- Sr2Cu2CoO2S2 (space group I4/mmm), (100) surface, 5.7 Å film: HSE12 (remark: doubtful: it includes the strain energy of another functional's geometry) surface energy per unit area 0.7 J m-2
- (001)-oriented Nb2Y2C3 surface (space group C2/m), 10.9 Å thin film: r²SCAN surface energy per unit area 1.7 J m-2
- (11-20)-oriented BaGeAs surface (space group P-6m2), 4.6 Å thin film: HSE (remark: doubtful: it includes the strain energy of another functional's geometry) surface energy per unit area 0.4 J m-2
- TaPdZn2 (space group P4/mmm), (110) surface, 10.1 Å film: optB86b-vdW (remark: doubtful: it includes the strain energy of another functional's geometry) surface energy per unit area 2.0 J m-2
- (010)-oriented InSc2N3 surface (space group Pmmn), 9.1 Å thin film: HSE12 (remark: doubtful: it includes the strain energy of another functional's geometry) surface energy per unit area 1.2 J m-2
- (100)-oriented AlAu surface (space group Pnma), 15.5 Å thin film: SevenNet-0 (machine-learned potential) surface energy per unit area 0.8 J m-2
- Ti2RhC (space group R-3m), (11-20) surface, 4.4 Å film: GGA-PBEsol surface energy per unit area 2.8 J m-2
- (11-20)-oriented V2NbC2 surface (space group R-3m), 9.0 Å thin film: GGA-PBEsol surface energy per unit area 3.4 J m-2
- (110)-oriented Pd4RhTi5 surface (space group P4/mmm), 8.0 Å thin film: GGA-PBEsol surface energy per unit area 2.1 J m-2
- Ca2Ag6Zn (space group P-3m1), (10-10) surface, 10.1 Å film: GGA-PBEsol surface energy per unit area 0.9 J m-2
- (001)-oriented BiInAg surface (space group Immm), 5.9 Å thin film: HISS (remark: doubtful: it includes the strain energy of another functional's geometry) surface energy per unit area 0.6 J m-2
- (10-10)-oriented AuCuO2 surface (space group P6_3/mmc), 10.3 Å thin film: MACE-MPA-0 (machine-learned potential) surface energy per unit area 0.3 J m-2